Simulation summary

When ZnIn2TiO6 (R3) is calculated with DFT (PBEsol) (remark: without LO-TO splitting), the ω_max(Γ) is 663 cm-1. We ran DFT (r2SCAN) on Ba2CaSe3 (P-3m1) and found that its formation energy is -2.33 eV atom⁻¹.